Calculated properties

Calculations on DyPd2Si2 (I4/mmm) with r²SCAN (remark: 4f levels left out) yield a computed band gap of 0.00 eV.
With HSE, we obtain for Ca₃Te₂S (#164) a computed band gap of 2.16 eV.
Calculations on Cs₃Ni₂Cl₈ (#5) with HSE yield a computed band gap of 0.00 eV.
Calculations on NaSi₂BO₆ (#15) with HSE yield a computed band gap of 7.10 eV.
Calculations on Hg₂SeBrCl (#12) with r²SCAN+rVV10 yield a computed band gap of 1.67 eV.
Calculations on Y₅ScP₆ (#12) with HSE yield a computed band gap of 0.00 eV.
With HSE, we obtain for PdCr2S4 (Fd-3m) a computed band gap of 0.00 eV.
With r²SCAN, we obtain for Ni₉GaSb₂ (#123) a computed band gap of 0.00 eV.
With HSE, we obtain for Ca₂SnMoO₆ (#14) a computed band gap of 1.73 eV.
With HSE, we obtain for SbN2F5 (Immm) a computed band gap of 6.51 eV.
With r²SCAN, we obtain for ZrCrZn11 (C2/m) a computed band gap of 0.00 eV.
With HSE, we obtain for C₁₁H₁₂N₂O₉ (#2) a computed band gap of 3.35 eV.
Calculations on cesium heptafluoroxenate(VI) (#198) with HSE yield a computed band gap of 4.88 eV.
With r²SCAN, we obtain for Zr₅AgIn₄ (#123) a computed band gap of 0.00 eV.
With HSE, we obtain for Al₂(HPO₃)₃·4H₂O (#4) a computed band gap of 7.80 eV.
With HSE, we obtain for Ba₂CrN₃ (#63) a computed band gap of 0.73 eV.
Calculations on LiTl₂PSe₄ (#82) with r²SCAN+rVV10 yield a computed band gap of 1.74 eV.
With HSE, we obtain for Na₂TbDyTe₄ (#10) (remark: 4f levels left out) a computed band gap of 1.75 eV.
With HSE, we obtain for Cs2KZrCl6 (Fm-3m) a computed band gap of 1.48 eV.
With HSE, we obtain for Ba₃AsP₂ (#189) a computed band gap of 1.26 eV.
With HSE, we obtain for K₂Cd(N₃)₄ (#12) a computed band gap of 4.14 eV.
Calculations on Ce2OsRhAs2O2 (P-4m2) with HSE yield a computed band gap of 0.00 eV.
Calculations on C₁₀H₂₄Br₃HgN (#2) with HSE yield a computed band gap of 3.98 eV.
Calculations on C₈H₁₁N₅O₄ (#2) with HSE yield a computed band gap of 4.58 eV.